{"formula": "pristine Ru(0001)", "case": "reaction Ru(dmbd)(CO)3 → Ru(dmbd)(CO)2* + CO* (Ru(dmbd)(CO)3 = tricarbonyl(2,3-dimethylbutadiene)ruthenium), 1.01 nm² supercell, gas pressure 10 Pa", "xc": "transition-state theory on optB88-vdW//r2SCAN+rVV10", "remark": "r2SCAN+rVV10 missed its lab check on sticking probabilities; an upper limit; no saddle was found", "log10 of the net rate per site in s⁻¹ at 150 °C, ignoring competing reactions": 4.2, "log10 of the net rate per site in s⁻¹ at 250 °C, ignoring competing reactions": 4.1, "log10 of the net rate per site in s⁻¹ at 350 °C, ignoring competing reactions": 4.1, "log10 of the net rate per site in s⁻¹ at 450 °C, ignoring competing reactions": 4.1}
{"formula": "free-standing (101) slab of nonpolar orthorhombic (Pbcn) ZrO2 with 8 cation layers", "case": "orientation given for a 5.0 × 5.6 × 5.2 Å bulk cell, each surface carrying 3 adsorbed H2O per 41 Å²", "xc": "one-shot HSE06 on r2SCAN+rVV10 orbitals and geometries", "remark": "not checked against measurements", "relative energy of the parent bulk polymorph, referenced to bulk monoclinic P21/c [meV per cation]": 108.6}
{"formula": "oxygen-vacancy–nitrogen complex near the interface of an amorphous SiO2 film on amorphous InGaZnO4", "case": "distance from interface 1 into the amorphous InGaZnO4: 0.8 Å", "xc": "HISS", "remark": "one site in one model; not checked against measurements", "dissociation energy for release of a free N atom, defect charge q = +1 in both initial and final states [eV]": 4.15, "dissociation energy for release of a free N atom, defect charge q = 0 in both initial and final states [eV]": 5.31}
{"formula": "non-crystalline SiO2 with 4.1 surface OH groups per square nanometer", "case": "reaction [C2H3O2]* + HfCp2Me2 → Me* + [C2H3O2]Hf(C5H5)2Me (HfCp2Me2 = bis(cyclopentadienyl)dimethylhafnium) at a full inhibitor layer of acetic acid (bound by AcOH + OH* → C2H3O2* + H2O; 3.4 per nm²), less one molecule per cell,, 1.45 nm² of surface per supercell", "xc": "ωB97M-V//r2SCAN+rVV10", "remark": "not checked against measurements; one patch of a glass that a learned potential made; the slab has a lower form", "E(adsorbed products) − E(separated reactants) [eV]": -1.91, "energy of the separated products relative to the separated reactants [eV]": -0.80}
{"formula": "amorphous HfO2", "case": "reaction Hf-O + HBr → Hf-Br + H-O of one molecule with one Hf-O bond, at one 2.12 Å bond picked as typical, with the attacked Hf bonded to 6 O, and the leaving O to 4 Hf at angles of 89°, 102° and 137° to the bond, in the product", "xc": "r2SCAN+rVV10", "remark": "a learned potential made the glass; other bonds change too; the molecule falls apart with no barrier", "distance between the attacked Hf and the leaving O [Å]": 3.46, "internuclear distance r between the attacked hafnium and the bromine of the attacking molecule [Å]": 2.55, "distance of the transferred hydrogen atom from the molecule's bromine atom [Å]": 2.15, "distance between the leaving O and the transferred H [Å]": 0.98}
{"formula": "perovskite polymorph of SrTiO3", "case": "(001) film at 0% biaxial strain, space group Cc, pseudocubic axes a ≤ b", "xc": "GGA-PBEsol", "remark": "not checked against measurements; its symmetry isn't settled", "lattice constant a [Å]": 3.893, "lattice parameter b [Å]": 3.893, "lattice parameter c [Å]": 3.893, "V per formula unit [Å³]": 59.00, "average bond angle at the anions bridging octahedra [°]": 170.3, "greatest deviation of any interaxial angle from 90° [°]": 0.1}
{"formula": "single As_Si defect 0.4 Å beneath the Si-terminated NbSi2(10-12) surface", "xc": "r2SCAN+rVV10 on rescaled rev-vdW-DF2 geometries", "remark": "the same calculation in rev-vdW-DF2 missed its lab check on pure metals", "E_form(As_Si) with respect to AsH3(g) − 3/2 H2(g) and solid Si [eV]": -1.58, "solute segregation energy (zero at the corresponding site 4.1 Å deep, negative where this site is more stable) [eV]": -1.18}
{"formula": "interstitial N at the coincidence interface of Al-terminated θ-CuAl2(001) with TiN(001)", "case": "interfacial solute density of one atom per 0.72 nm², 1:4 surface cells in coincidence at 0°, TiN side strained by 0.3% and 0.3%", "xc": "r2SCAN meta-GGA", "remark": "not checked against measurements; an idealized interface, with no sites tried inside the TiN", "fracture-surface segregation energy of an interstitial solute relative to bulk CuAl2, solute on the CuAl2 side (negative if bound) [eV]": -0.08}
{"formula": "the second transition state in the aqueous cleavage of the Ge-O bond of Ge(OH)3-OSiH3 (a cluster model of SiGe's oxide) by water", "case": "3 further explicit waters, in pure water, associative path; at this point: 2 H transfers", "xc": "ωB97M-V/SMD//B3LYP-D4", "Wiberg bond order between the central Ge and the leaving O": 0.57, "IAO charge on the central Ge atom [e]": 1.72, "leaving O atom charge (IAO) [e]": -1.02}
{"formula": "gas-phase ligand exchange Ir(acac)(CO)2 + AlCl3 → IrCl(CO)2 + Al(acac)Cl2", "case": "acac: acetylacetonate", "xc": "r2SCAN-D4//ωB97X-D3(BJ)", "remark": "not checked against measurements", "enthalpy of reaction at 298 K [kJ/mol]": -54.1}
{"formula": "gas-phase dissociation RhMe(CO)2 → Rh(CO)2 + CH3", "xc": "PBE0-D3(BJ)//ωB97X-D3(BJ)", "remark": "not checked against measurements", "bond dissociation energy at 0 K [eV]": 2.21}
{"formula": "electron-induced heterolytic cleavage BiOF → BiO⁺ + F⁻ in the gas phase", "xc": "PBE0-D3(BJ)//ωB97X-D3(BJ)", "remark": "not checked against measurements", "thermochemical threshold Eth(0 K) [eV]": 8.88}
{"formula": "the gas-phase reaction MnCp(C2Me2)(CO)2 → MnCp(CO)2 + butyne", "case": "C2Me2: 2-butyne, butyne: 2-butyne", "xc": "CCSD(T)//PBE0-D3(BJ)", "remark": "a ground state's spin is unsure", "BDE_298 [kJ/mol]": 154.0}
{"formula": "amorphous form of Ga2O3", "case": "O atom (neighbours Ga at 1.88 Å (which has 4 O), Ga at 1.89 Å (4 O), Ga at 1.95 Å (5 O); 1.97 Å from the defect) at an O vacancy (charge +2; the missing O was bonded to 2 Ga; nearest metals Ga at 2.4 Å, Ga at 2.7 Å, Ga at 3.0 Å, Ga at 3.3 Å and Ga at 3.5 Å), 1 eV broadening applied, energy calibrant: measured ZnO peak", "xc": "LAK with a full core hole on r2SCAN geometries", "remark": "such values missed their lab check; a learned potential made the glass", "O K-edge onset energy (σ = 0.25 Mb) [eV]": 532.82, "center of gravity of the O K-edge absorption from 528 to 548 eV [eV]": 538.99, "position of the 1st of 3 absorption peaks at the O K edge [eV]": 534.0, "energy of the 2nd of 3 maxima in the oxygen K-edge X-ray absorption spectrum [eV]": 539.6, "energy of the 3rd of 3 absorption maxima at the oxygen K edge [eV]": 543.6}
{"formula": "In-Zn-O in the amorphous phase (In:Zn at. ratio 1:3)", "case": "Zn atom (bonded to 4 O; 3.73 Å from the defect) at an O vacancy holding one H (charge +1; as H on metal; the missing O was bonded to 2 In and 1 Zn; nearest metals Zn at 1.8 Å, In at 2.1 Å, Zn at 2.7 Å, In at 2.7 Å and Zn at 2.9 Å)", "xc": "r2SCAN meta-GGA", "remark": "such values missed their lab check; a learned potential made the glass; includes a lasting rearrangement of the glass", "⁶⁷Zn quadrupole coupling C_Q (eQV_zz/h) [MHz]": 19.9, "asymmetry ηQ of the quadrupole coupling tensor": 0.54}
{"formula": "β-Si3N4(0001) with 6.0 NH2/nm² and 6.0 NH/nm²", "case": "band of the antisymmetric C-H stretch of CH3 bonded to N (the highest in wavenumber of 3 such; one mode per cell) at the reacting site after the step N-H* + HfCp(NMe2)3 → N-Hf(C5H5)(NMe2)2* + HNMe2, computational cell 1.5 nm² in area", "xc": "GGA-PBEsol", "remark": "not checked against measurements; the product may have lower forms", "infrared band strength per cell for out-of-plane polarisation [km/mol]": 0.2}
{"formula": "gaseous NbO(OMe)2⁻", "case": "singlet, anion of: dimethoxooxoniobium", "xc": "ωB97X-D3(BJ)", "net Hirshfeld charge on the Nb atom [e]": 0.28, "Hirshfeld charge of the lone O atom attached to the central Nb atom [e]": -0.55, "Hirshfeld charge per OMe ligand [e]": -0.37}
{"formula": "bare (0001) surface of α-Al2O3", "case": "ordered monolayer of the thiol C8H18S (R-SH → RS* + H*, R = octyl, H* on a surface anion)", "xc": "rev-vdW-DF2", "remark": "not checked against measurements; a small difference, which magnifies errors", "ΔE per added molecule (2.56 → 3.41 molecules/nm², ΔE < 0 favorable) [eV]": -1.7, "ΔE per added molecule (3.41 → 5.11 molecules/nm², ΔE < 0 favorable) [eV]": -2.0}
{"formula": "F-terminated rutile SnO2(110) (terminal fluorine 4.7 nm⁻², bridging fluorine 4.7 nm⁻²) with HF then adsorbed at a coverage of 0.8 nm⁻²", "case": "periodic surface cell, 1.29 nm² in area", "xc": "r2SCAN+rVV10", "remark": "sensitive to the slab's thickness", "mean Bader charge of added H bonded to 1 F [e]": 0.75, "⟨d(H–F)⟩ for added H bonded to 1 F [Å]": 0.939}
{"formula": "amorphous form of InGaZnO4", "case": "O atom (neighbours Ga at 1.85 Å (which has 4 O), Zn at 1.95 Å (5 O), Ga at 2.00 Å (5 O)), quenched sample no. 6, free of defects, convolved with a 1 eV broadening function, energies calibrated on the observed peak of ZnO", "xc": "r2SCAN with half a core hole", "remark": "not checked against measurements; a learned potential made the glass", "O K-edge absorption intensity at the top of peak 1 of 3 (as a cross section) [Mb]": 0.89, "peak absorption cross section at the oxygen K edge (2nd peak out of 3) [Mb]": 1.21, "σ_peak (O K-edge XAS, peak 3 of 3) [Mb]": 0.56}
{"formula": "amorphous Al2O3 film on a monolayer of WSe2", "case": "Al atom (bonded to 6 O at 1.84 to 2.04 Å; 6.1 Å into the amorphous Al2O3 from the interface) in a stack", "xc": "HSE06 ΔSCF on HSE06+D3(BJ) geometries", "remark": "atoms' shifts narrowly missed their lab check; one small model of the interface; the frozen core made Al's shifts 12% off in test molecules", "Al 2p XPS peak shift towards higher binding energy from the average position inside the amorphous Al2O3 [eV]": -0.30}
{"formula": "elementary step COOH* + * → CO* + OH* on Mo(321)", "xc": "harmonic transition-state theory on optB88-vdW//rev-vdW-DF2", "remark": "the same calculation in rev-vdW-DF2 missed its lab check on barriers", "log10 of the forward rate constant in s⁻¹ at 200 °C": 8.6, "log10 of the forward rate constant in s⁻¹ at 300 °C": 9.4, "log10 of the forward rate constant in s⁻¹ at 400 °C": 9.9, "log10(k_rev/s⁻¹) at 300 °C, per site at unit coverages": -6.4}
{"formula": "LuB4", "sg": "P4/mbm", "case": "r2SCAN structure", "xc": "LAK + Boltzmann transport with a constant mean free path", "remark": "not checked against measurements", "orbital contribution to the transverse MR ratio (3-axis avg., B·λ = 100 T·nm) [%]": 3.4, "orbital contribution to the transverse MR ratio (3-axis avg., B·λ = 1000 T·nm) [%]": 97, "longitudinal orbital magnetoresistance Δρ/ρ at Bℓ = 100 T nm, averaged over three axes [%]": 1.6, "longitudinal orbital magnetoresistance Δρ/ρ at Bℓ = 1000 T nm, averaged over three axes [%]": 25}
{"formula": "Y-doped wurtzite GaN with Y on 33.3% of cation sites", "case": "(0001) film, biaxial strain ε = +1%, one Ga32Y16N48 quasirandom cell, no domain walls", "xc": "DFT-LDA", "remark": "not checked against measurements", "elastic tensor component C11 [GPa]": 234, "elastic tensor component C12 [GPa]": 128, "elastic tensor component C13 [GPa]": 117, "elastic tensor component C33 [GPa]": 206, "elastic tensor component C44 [GPa]": 67}
{"formula": "isolated neutral Be–Si diatomic system", "case": "lowest state identified, atoms colliding head-on, vs. initial relative kinetic energy", "xc": "scalar-relativistic MP2", "remark": "not checked against measurements", "internuclear separation at closest approach for E = 1 eV [Å]": 1.629, "internuclear separation at closest approach for E = 3 eV [Å]": 1.496, "internuclear separation at closest approach for E = 10 eV [Å]": 1.234, "internuclear separation at closest approach for E = 30 eV [Å]": 0.911, "internuclear separation at closest approach for E = 100 eV [Å]": 0.621, "internuclear separation at closest approach for E = 300 eV [Å]": 0.4236}
{"formula": "cleavage of the BFI–F bond in gas-phase BF2I", "xc": "B2GP-PLYP-D3(BJ)//ωB97X-D3(BJ)", "remark": "not checked against measurements", "bond dissociation energy at 0 K [eV]": 7.04}
{"formula": "wurtzite ZnO co-doped with Na (25% of cation sites) and Ga (25% of cation sites)", "case": "cell and ions relaxed to zero stress, single Zn24Na12Ga12O48 SQS cell", "xc": "r2SCAN+rVV10", "remark": "the gap is narrow, which makes responses unsure", "mean Z* of O normal to the c axis [e]": -1.94, "mean c-axis Born effective charge of O [e]": -1.99}
{"formula": "Ir(CH2CHCH2)(CO)2/Ir(211) adsorption system", "xc": "r2SCAN+rVV10//rev-vdW-DF2", "remark": "the same calculation in rev-vdW-DF2 missed its lab check", "ΔE_form (ref. Ir(s), CH4(g), H2O(g), H2(g)) [eV]": 3.32}
{"formula": "bare Cu(111) surface", "case": "C atom (bonded to 3 H and Sb; one of 3 alike) of intact adsorbed SbMe3, coverage 1.14 × 10¹⁴ cm⁻²", "xc": "r2SCAN ΔSCF on r2SCAN+rVV10 geometries", "remark": "not checked against measurements", "core-level C 1s binding-energy shift (relative to C bonded to 3 H and Sb in gaseous SbMe3, after adding the adsorbate-free surface's work function) [eV]": -0.66, "initial-state part of the C 1s shift (relative to C bonded to 3 H and Sb in gaseous SbMe3, after adding the adsorbate-free surface's work function) [eV]": 1.51, "final-state (screening) part of the C 1s shift (relative to C bonded to 3 H and Sb in gaseous SbMe3, after adding the adsorbate-free surface's work function) [eV]": -2.17}
{"formula": "CH3CH2CHC adsorbed on Si/Ti-terminated C54-TiSi2(131) (axes a < b < c)", "xc": "rev-vdW-DF2", "shortest adsorbate-to-substrate C–Si bond distance [Å]": 1.90, "shortest adsorbate-to-substrate C–Ti bond distance [Å]": 2.23, "shortest adsorbate-to-substrate H–Ti bond distance [Å]": 2.14, "length of the longest C-C bond within the adsorbed species [Å]": 1.54}
{"formula": "amorphous In-Ga-Zn oxide (In:Ga:Zn = 5:1:3)", "case": "O atom (bonded to 2 In and 2 Zn; 2.47 Å from the defect) at interstitial H (charge +1; as a hydroxyl; nearest metals Zn at 2.3 Å, In at 2.6 Å, In at 2.7 Å, In at 2.7 Å and Zn at 3.0 Å)", "xc": "r2SCAN meta-GGA", "remark": "not checked against measurements; a learned potential made the glass; without the cell's charged background, about 0.2 eV higher per unit of positive charge; with the core hole its sign may differ", "initial-state O 1s core-level shift (CLS) from the mean O binding energy in the defect-free film [eV]": 0.07, "O 1s binding energy shift in the initial-state approximation, relative to the same atom without the defect [eV]": 0.25}
{"formula": "surface-bound CHCHCHCC on (001)-oriented, Mo/N-terminated beta-phase Mo2N", "xc": "rev-vdW-DF2", "shortest adsorbate-to-substrate C–Mo bond distance [Å]": 2.12, "length of the longest C-C bond within the adsorbed species [Å]": 1.47, "C-H bond length of the adsorbed species [Å]": 1.10}